LaPdGe2Si (I4mm), +2% biaxial strain in the (100) plane; r2SCAN (remark: doubtful); energy relative to the unstrained cell: 5.359 meV/atom
Ta2MoN3 (R32), +1% uniaxial strain along [0001]; PBEsol+DMFT; largest lasting moment of a d shell in the paramagnet: 0.130 μB; largest instantaneous moment of a d shell: 1.660 μB; mass enhancement of the quasiparticles: 1.058
Mg3ZnO4 (P4/nmm), -2.25% biaxial strain in the (001) plane; PET-OMAD-S (machine-learned potential); energy relative to the unstrained cell: 10.15 meV/atom; mean in-plane stress, positive in tension: -8.040 GPa
Sr2SiGeO6 (P21), on the lattice of Ba2SiGeO6; HSE06; calculated band gap: 5.37 eV
chalcopyrite beryllium silicon nitride, +2% biaxial strain in the (110) plane, other dimensions held; HSE06+BSE; refractive index at 589 nm with excitons: 2.189
PbMg3SeTe3 (Pmm2); r²SCAN+rVV10; calculated band gap: 1.50 eV
RbK3S2 (P-4m2); PBEsol; static dielectric constant: 6.2
MgMoS4 (P2/c); PET-OMAD-S (machine-learned potential) (remark: without LO-TO splitting); highest zone-center phonon frequency: 424 cm-1